compound & space group & method & result \\
\hline
K3NaHf2S6 & C2/m & DFT-r2SCAN & principal EFG component V_zz at the Na site 0.32 ×10²¹ V/m²; Na quadrupolar asymmetry parameter η_Q 0.39; magnitude of C_Q(Na) 0.809 MHz; highest Na NQR frequency 0.415 MHz; principal EFG component V_zz at the Hf site 0.63 ×10²¹ V/m²; Hf quadrupolar asymmetry parameter η_Q 0.22 \\
CeHBr2 & R3m & r2SCAN+rVV10 & principal EFG component V_zz at the H site -0.40 ×10²¹ V/m²; H quadrupolar asymmetry parameter η_Q 0.03; magnitude of C_Q(H) 0.028 MHz; highest H NQR frequency 0.021 MHz \\
ScCrNi4 & F-43m & DFT-r2SCAN & principal EFG component V_zz at the Sc site 0.00 ×10²¹ V/m²; principal EFG component V_zz at the Cr site 0.00 ×10²¹ V/m²; principal EFG component V_zz at the Ni site -0.45 ×10²¹ V/m²; Ni quadrupolar asymmetry parameter η_Q 0.00; magnitude of C_Q(Ni) 1.77 MHz; highest Ni NQR frequency 0.883 MHz \\
CuSe3I & R-3m & r2SCAN+rVV10 & principal EFG component V_zz at the Cu site -1.74 ×10²¹ V/m²; Cu quadrupolar asymmetry parameter η_Q 0.64; magnitude of C_Q(Cu) 9.24 MHz; highest Cu NQR frequency 4.93 MHz; principal EFG component V_zz at the I site -14.9 ×10²¹ V/m²; I quadrupolar asymmetry parameter η_Q 0.66 \\